First-principles data

crystal; symmetry; system; theory; remark; result
Sr2GaSbSe5; Cmc21; temperature: 300 K; r²SCAN+rVV10; -; "median v_g of heat-carrying phonons along the direction of lowest κ 1.3 km s⁻¹; median τ of heat-carrying phonons along the direction of lowest κ 9.7 ps"
Ca3N2; C2/m; electrons; HSE06 + SOC; -; "S at carrier concentration 1e+18 cm⁻³ and T = 300 K -338 μV/K; S at carrier concentration 1e+19 cm⁻³ and T = 300 K -155 μV/K; S at carrier concentration 1e+20 cm⁻³ and T = 300 K -45 μV/K"
K2MnTe2; Ibam; -; r²SCAN+rVV10; -; enthalpy of formation -1.07 eV per atom
Mg2FeRuO6; R3; temperature: 600 K; r²SCAN+U; -; "grain-interior phonon thermal conductivity parallel to a at 100 nm grain size 4.0 W/mK; b-axis lattice thermal conductivity of a single 100 nm grain 4.0 W/mK; phonon thermal conductivity in the c direction inside one 100 nm grain 3.9 W/mK"
Heusler Ni2ZrIn; Fm-3m; -; r²SCAN; -; "pressure coefficient of the highest-frequency mode 2.6 cm-1/GPa; Grueneisen coefficient of the highest-lying vibrational mode 1.97; lowest mode Grüneisen constant from 50 cm-1 upwards 1.97; B_0 153 GPa"
In2Mo3O12; Pbcn; -; r²SCAN; -; "centre of the most intense infrared absorption band 871 cm^-1; absolute infrared intensity of the most intense band 2902 km/mol; total infrared intensity 13280 km/mol; maximum polar-mode LO frequency ω_LO 1009 cm^-1"
Sn4SeS3; Pm; electrons; r²SCAN + SOC; The undoped crystal's own electrons and holes change the coefficient by 10 μV/K or more up to 10¹⁸ per cm³ at 900 K, and the second set's often at heavier doping and lower temperature too. Those values hang on the gap, and on giving electrons and holes the same relaxation time. r2SCAN usually makes a gap too narrow. HSE06 gives these bands a gap of 0.99 eV; "S at carrier concentration 1e+18 cm⁻³ and T = 300 K -392 μV/K; S at carrier concentration 1e+19 cm⁻³ and T = 300 K -203 μV/K; S at carrier concentration 1e+20 cm⁻³ and T = 300 K -71 μV/K; S at carrier concentration 1e+21 cm⁻³ and T = 300 K -43 μV/K"
CaY2O4; Fd-3m; -; r²SCAN; -; "VBM shift per unit temperature at 300 K excluding lattice expansion 0.36 meV/K; zero-point renormalization of the valence band maximum at fixed lattice parameters 276 meV; VB edge energy shift ΔE_v at 300 K excluding lattice expansion 331 meV"
ScIn2VO6; R3; at 600 K; r²SCAN+U; -; "ω at 50% κ_ph accumulation (100 nm grains) 82 cm^-1; ω at 90% κ_ph accumulation (100 nm grains) 237 cm^-1"
TiSb3S8; R-3m; temperature: 300 K; r²SCAN+rVV10; -; "frequency at 50% cumulative lattice thermal conductivity 37 cm^-1; frequency at 90% cumulative lattice thermal conductivity 106 cm^-1"
Ba3MnSb2O9; C2/c; -; r²SCAN+U; -; V/N 14.8 Å³ per atom
Heusler LiNi2Ge; Fm-3m; -; r²SCAN; -; phonon energy ħω below which 50% of the resistivity ρ(77 K) arises 13 meV